First-principles data

Within MACE-MPA-0 (machine-learned potential), SnGeO4 in P2 is found to have a formation enthalpy of -1.65 eV atom⁻¹.
Within DFT (PBE), HfZr2N3 (hafnium zirconium nitride) in Immm, #71 (remark: doubtful: it includes the strain energy of another functional's geometry) is found to have a formation enthalpy of -1.83 eV atom⁻¹.
Mg3CdO4 (magnesium cadmium oxide) in P3m1, #156 was studied in DFT (PBEsol), where its formation enthalpy equals -2.26 eV atom⁻¹.
Within r2SCAN meta-GGA, rock-salt VC in Fm-3m (remark: doubtful: it includes the strain energy of another functional's geometry) is found to have a formation enthalpy of -0.59 eV atom⁻¹. Experiment gives it a formation enthalpy of -101.78 kJ/mol (298 K).
Within PET-OMat-S (machine-learned potential), tantalum digermanide in P6222, #180 is found to have a formation enthalpy of -0.23 eV atom⁻¹.
Within PET-MAD-S 1.6 (machine-learned potential), CNTiW in P3m1, #156 is found to have a formation enthalpy of -0.85 eV atom⁻¹.
Within PBE+D3(BJ), Bi3SbTe6 in Pm, #6 is found to have a formation enthalpy of -0.20 eV atom⁻¹.
Within SCAN, Zr6GaTe2 (zirconium gallium telluride) in P-62m, #189 (remark: doubtful: it includes the strain energy of another functional's geometry) is found to have a formation enthalpy of -0.71 eV atom⁻¹.
the Ta-Co-Al compound TaCo2Al in P4/mmm, #123 was studied in PET-OMat-S (machine-learned potential), where its formation enthalpy equals -0.39 eV atom⁻¹.
Al2AsGaP2 in Cm, #8 was studied in LAK (remark: doubtful: it includes the strain energy of another functional's geometry), where its formation enthalpy equals -0.64 eV atom⁻¹.
CsCNO in Pnma was studied in DFT (PBE) (remark: doubtful: it includes the strain energy of another functional's geometry), where its formation enthalpy equals -1.01 eV atom⁻¹.
Within PET-OMat-S (machine-learned potential), KNa2N9 (potassium sodium nitride) in C2/m, #12 is found to have a formation enthalpy of -0.21 eV atom⁻¹.
In3AlGa2As3Sb3 in P31m was studied in DFT (PBE) (remark: doubtful: it includes the strain energy of another functional's geometry), where its formation enthalpy equals -0.14 eV atom⁻¹.
Within r2SCAN meta-GGA, AlGa3N4 (aluminum gallium nitride) in P3m1, #156 (remark: doubtful: it includes the strain energy of another functional's geometry) is found to have a formation enthalpy of -0.85 eV atom⁻¹.
Within DFT (PBEsol), a two-dimensional crystal of MoSeTe is found to have a formation enthalpy of -0.47 eV atom⁻¹.
molybdenum diselenide in P21/m, #11 was studied in MACE-MPA-0+D3(BJ) (machine-learned potential), where its formation enthalpy equals -0.60 eV atom⁻¹. Measurements on MoSe2 (P63/mmc) find a formation enthalpy of -234.4 kJ/mol (298 K, fluorine combustion calorimetry).